First-principles data

compound & space group & functional & remark & volume [Å3/atom] \\
\hline
In3Ga2P5 & I-4m2 & PBEsol & doubtful: it relaxed to a cell whose proportions differ from the given one's by over 8% & 23.2 \\
ordered Al$_{0.5}$In$_{0.5}$N & No. 123 & r2SCAN & - & 10.7 \\